DFT results

[DFT-HSE06] C on S's site beside C on S's site across the layer in free-standing monolayer 2H-WS2 (remark: a lower bound, as the guest's own compounds aren't counted; not checked against measurements): E_f(q=0) under W-rich conditions with graphite as the C reference = 4.65 eV, E_f(q=0) under S-rich conditions with graphite as the C reference = 7.39 eV
[r²SCAN ΔSCF on r²SCAN+rVV10 geometries] hydroxylated (0001) surface of hexagonal La2O3 with 10.0 OH groups per nm², O atom (in C6H17HfN2O; bonded to H and Hf, and to La of the surface; accepting an H bond from O) of the adsorbed product of the step O-Hf(NEtMe)3* + H2O → O-Hf(NEtMe)2(OH)* + HNEtMe (earlier: Hf(NEtMe)4 binds at O-H and loses NEtMe as HNEtMe), θ = 0.83 nm⁻² (remark: its lab check passed, but had no case like this; one of several forms of this termination; the surface is metastable, as it has a lower form; the substrate's O line converged slowly; the product may have lower forms): initial-state O 1s chemical shift referenced to the substrate signal = 1.30 eV